HSE06 hybrid DFT run on Ba2CrNbO6 (barium chromium niobium oxide) (space group Fm-3m) (remark: not the ground state) finished: GH = 111.3 GPa, Young's modulus E in the Hill approximation = 275.0 GPa, stiffness matrix element C11 = 314.0 GPa, stiffness matrix element C12 = 103.3 GPa, stiffness matrix element C44 = 115.4 GPa, highest spin magnetic moment among all atomic sites = 2.824 Bohr magnetons
v2-sregTM run on Mg2Pd3Zn (space group P4/mmm), (101) surface, 11.4 Å film (remark: doubtful) finished: D(E) averaged from about 0.2 eV below to about 0.2 eV above EF = 0.345 states/eV per atom
r2SCAN meta-GGA run on Zr2CuS4 (zirconium copper sulfide) (space group I4_1/amd), point defect Cd_Cu, 1 out of 4 finished: a = 7.433 angstrom, lattice parameter c = 10.48 angstrom, average bond length at the dopant site (4 nearest neighbors) = 2.466 angstrom, relative change in mean atomic volume = 2.812 %
DFT (PBEsol) run on MnAg3Se4 (manganese silver selenide) (space group I-42m), (100) face, 5.8 Å thick film finished: surface energy per unit area = 0.3 J/m2
r2SCAN+SOC run on gray tin (tin), point defect Na_Sn, 1 out of 32 (remark: doubtful: it includes the strain energy of another functional's geometry) finished: substitution energy = 1.7 eV
rVV10 run on ScLa3I4Br4 (space group Cm) finished: D(E) averaged from about 0.4 eV below to about 0.4 eV above EF = 0.828 states/eV per atom, GH = 8.35 GPa, Young's modulus E in the Hill approximation = 21.91 GPa, highest Γ-point phonon frequency of the simulation cell = 204.8 cm-1, mixing enthalpy with respect to P21/m ScIBr and P21/m LaIBr = 12.92 meV per atom, isotropic Poisson ratio (VRH) = 0.311
MGGAC run on Fe3Ge (iron germanide) (space group Fm-3m), (110) face, 8.0 Å thick film finished: vacuum work function = 4.7 eV
DFT (PBEsol) run on CaZnSbH (space group R-3m) finished: harmonic mean of the directional hole effective masses = 0.158 mₑ, GH = 32.42 GPa, Young's modulus E in the Hill approximation = 79.48 GPa, stiffness matrix element C11 = 101.1 GPa, stiffness matrix element C12 = 30.65 GPa